First-principles data

Formula	Symmetry	Functional	Lowest zone-center optical phonon frequency (negative if imaginary) [cm^-1]
Ba2CoSeO6	Fm-3m	PET-OMat-S (machine-learned potential)	127.5
In$_{6}$GaAs$_{7}$	R3, no. 146	MACE-MPA-0 (machine-learned potential)	56.34
ordered GeHgS$_{1.5}$Te$_{0.5}$	Cm, no. 8	PET-MAD-S 1.6 (machine-learned potential)	10.58
ZnInPTe	R3m, no. 160	PBEsol	46.02